WTeSO9 [P3m1] | PBE | mass per unit volume: 5.534 g/cm^3 | ⟨d_NN⟩: 1.745 Å | unit cell dimension a: 5.184 Å | lattice parameter c: 6.284 Å | average of the 6 shortest interatomic distances from the S site: 1.668 Å
In2NP [Pmc2_1], under uniaxial strain of +2% in the [100] direction | r²SCAN+rVV10 | cell volume per atom: 20.1 Å^3/atom
ZrMoSi2 [Pmm2] | PBEsol | cell volume per atom: 16.1 Å^3/atom
ordered NaTa0.5Nb0.5O3 [R3] | CHGNet 0.3.0 (machine-learned potential) | cell volume per atom: 12.4 Å^3/atom